Calculations on W on La's site in La2W2O9 [P-1] (site 2i at 0.12 0.41 0.27) with r²SCAN with HSE06 band edges yield a transition level ε(3+/2+) measured from the VBM of 3.36 eV, a transition level ε(3+/2+) measured down from the CBM of 1.13 eV, a transition level ε(-/2-) measured from the VBM of 3.99 eV and a transition level ε(-/2-) measured down from the CBM of 0.50 eV.

Calculations on Nb3MnGa2C2 [No. 156] with r²SCAN + SOC yield an orbital magnetic moment of manganese with spins along c of 0.021 μB and an orbital magnetic moment of manganese with spins along the a axis of 0.022 μB.

With HSE06 + SOC, we obtain for free holes in ordered W0.75Mo0.25SeS [No. 187] a max. power factor/τ (T = 600 K) of 8.6 ×10¹⁰ W/(m K² s) and a max. power factor/τ (T = 900 K) of 19 ×10¹⁰ W/(m K² s).

Calculations on free holes in NiO2 [No. 166] with HSE06 + SOC yield a S (300 K, doping 1e+18 cm⁻³) of 743 μV K⁻¹, a S (300 K, doping 1e+19 cm⁻³) of 545 μV K⁻¹, a S (300 K, doping 1e+20 cm⁻³) of 346 μV K⁻¹ and a S (300 K, doping 1e+21 cm⁻³) of 151 μV K⁻¹.

Calculations on Li2IrO3 [No. 15] with r²SCAN shifted to the HSE06 gap yield a theoretical optical absorption onset relative to Eg of 0.02 eV, a direct absorption edge (α = 10 μm⁻¹) of 1.74 eV, an absorption coefficient at 589 nm from direct transitions of 8.5 per μm and an ideal PCE at 0.5 μm absorber thickness (direct transitions only) of 27.3 %.

Calculations on Sr2Ir2Si [No. 15] with r2SCAN yield an EFG Vzz (Ir) of -33.5 ×10²¹ V/m² and an Ir quadrupolar asymmetry parameter ηQ of 0.60.

With r²SCAN + SOC, we obtain for Fe2Ni [No. 71] a MAE/V of 0.82 MJ/m³, a MAE of 0.059 meV per magnetic atom, a μ₀H_K of 0.95 T, a κ (magnetic hardness) of 0.47 and a theoretical (BH)_max of 933 kJ/m³.

Calculations on Ca2MgRuO6 [No. 12] with r2SCAN yield a Curie temperature (Tc) of 173 K, a spin wave stiffness parameter Dsw of 168 meV Å² and an exchange stiffness of 1.2 pJ/m.

With r2SCAN, we obtain for Na4NiRuO6 [C2] an AFM–PM transition temperature TN of 97 K, a mean-field critical temperature of 187 K, a Curie–Weiss θ of 29 K, a width of the magnon spectrum of 94 meV, a maximum spin wave speed c_max of 11 km/s and a minimum spin-wave velocity of 3.9 km/s.

Calculations on Ag2CdSiTeSe3 [No. 8] with r²SCAN+rVV10 yield a root-mean-square displacement of selenium atoms along a at 298 K of 0.157 Å, a root mean square displacement (RMSD) of Se along the crystallographic b axis at 298 K of 0.146 Å and a r.m.s. amplitude of thermal vibration of Se along the c-axis at T = 298 K of 0.143 Å.

Calculations on WMn2Ni9 [No. 123] with r²SCAN + SOC yield an orbital magnetic moment of manganese with spins along c of 0.016 μB and an orbital magnetic moment of manganese with spins along the a axis of 0.015 μB.

With r2SCAN, we obtain for Y2Sc3Ir2 [C2/m] an Y quadrupolar asymmetry parameter ηQ of 0.22, an EFG Vzz (Ir) of -23.2 ×10²¹ V/m², an Ir quadrupolar asymmetry parameter ηQ of 0.36, an abs(CQ) for Ir of 457 MHz and a maximum iridium nuclear quadrupole resonance (NQR) frequency of 233 MHz.

With GW (G0W0 from r²SCAN), we obtain for Cu3POSe3 [No. 8] a theoretical smallest direct band-gap energy Eg,dir of 1.54 eV, a theoretical energy gap including spin-orbit interaction of 1.21 eV and a theoretical Eg^dir (with SOC) of 1.54 eV.

Calculations on Sr on the Ag site in K3Ag3As2 [No. 166] with DD-RSH-CAM (remark: further charges may be stable) yield a transition level ε(+/0) measured from the VBM of 1.66 eV and a transition level ε(+/0) measured down from the CBM of 0.39 eV.

Calculations on SrNiN [P42/mmc] with r2SCAN yield a shear modulus μ of 48.9 GPa, a Young modulus of 126 GPa, a Poisson's ratio of 0.29, a ρ_calc of 5.34 g/cm^3, a bulk modulus B of 100 GPa and a universal elastic anisotropy index of 1.1.

Calculations on SrIn2 [P63/mmc] with r²SCAN + SOC (remark: The undoped crystal's own electrons and holes change the coefficient by 10 μV/K or more up to 10²⁰ per cm³ at 300 K, up to 10²⁰ at 600 K and up to 10²⁰ at 900 K, and the second set's often at heavier doping and lower temperature too. Those values, of which some even have their sign reversed, hang on the overlap, and on giving electrons and holes the same relaxation time. r2SCAN can close a real gap. HSE06 gives these bands no gap) yield an intrinsic Seebeck coefficient along the c axis at 600 K of 2 μV K⁻¹ and an intrinsic Seebeck coefficient along the c axis at 900 K of 0 μV K⁻¹.